{"formula": "PH3 adsorbed on GaN(0001), with three Cl for every four top Ga atoms", "case": "coverage 0.95 per nm², reacted: its P on 1 Ga, Cl came loose from the slab, and in the surface 6 Ga-Cl bonds opened and 2 Ga-Cl bonds formed", "xc": "rev-vdW-DF2//r²SCAN+rVV10", "remark": "not checked against measurements; the slab has an unscreened polarization field; other products may be lower", "E_ads for reactive adsorption from the gas phase (negative if exothermic) [eV]": -0.37}
{"formula": "tris(dimethylamino)silane on bare palladium (111)", "case": "coverage 0.95 per nm², reacted: split into SiC6H18N3 (on Pd) and H (on Pd), 1 Si-H bond opened", "xc": "rev-vdW-DF2", "remark": "the same calculation in r2SCAN+rVV10 missed its lab check; other products may be lower", "E_ads for reactive adsorption from the gas phase (negative if exothermic) [eV]": -2.74}
{"formula": "BCl3 adsorbed on bare Ru(10-10)", "case": "coverage 1.09 per nm², reacted: split into BCl (on Ru) and 2 × Cl (on Ru), 2 B-Cl bonds opened", "xc": "rev-vdW-DF2", "remark": "the same calculation in r2SCAN+rVV10 missed its lab check; other products may be lower", "E_ads for reactive adsorption from the gas phase (negative if exothermic) [eV]": -3.99}
{"formula": "SiH2(NHtBu)2 adsorbed on bare β-Si3N4(0001)", "case": "coverage 0.67 per nm², reacted: split into SiC8H19N2 (on N and Si), H (on Si) and 2 × H (on N), 1 Si-H and 2 N-H bonds opened", "xc": "r²SCAN+rVV10", "remark": "not checked against measurements; the surface is metastable, as it has a lower form; other products may be lower", "E_ads for reactive adsorption from the gas phase (negative if exothermic) [eV]": -6.91}
{"formula": "BF₃ adsorbed on bare rutile-phase SnO₂(110)", "case": "coverage 0.78 per nm², reacted: split into BF2 (on O and Sn) and F (on Sn), 1 B-F bond opened", "xc": "rev-vdW-DF2//r²SCAN+rVV10", "remark": "not checked against measurements; depends on the slab's thickness; other products may be lower", "E_ads for reactive adsorption from the gas phase (negative if exothermic) [eV]": -1.79}
{"formula": "O₃ adsorbed on bare 4H-SiC(112̄0)", "case": "coverage 0.93 per nm², reacted: split into 3 × O (on Si), 2 O-O bonds opened", "xc": "ωB97M-V//r²SCAN+rVV10", "remark": "the same calculation in r2SCAN+rVV10 missed its lab check; other products may be lower", "E_ads for reactive adsorption from the gas phase (negative if exothermic) [eV]": -10.19}
{"formula": "RuO₄ on a Ge(100)-(2×1) slab whose dimer atoms each carry one Cl", "case": "coverage 0.78 per nm², reacted: 2 of its O on 1 Ge, 1 of its O on 2 Ge, inserted into a surface bond, and in the surface 2 Ge-Ge bonds opened", "xc": "HSE06-D3//r²SCAN+rVV10", "remark": "not checked against measurements; other products may be lower", "E_ads for reactive adsorption from the gas phase (negative if exothermic) [eV]": -2.79}
{"formula": "NH₂ adsorbed on an α-cristobalite SiO₂(101) slab carrying 4.9 Cl per nm²", "case": "coverage 0.61 per nm², reacted: its N on 1 Si, Cl came loose from the slab, and in the surface 1 Si-Cl bond opened", "xc": "HSE06-D3//r²SCAN+rVV10", "remark": "not checked against measurements; other products may be lower", "E_ads for reactive adsorption from the gas phase (negative if exothermic) [eV]": -0.72}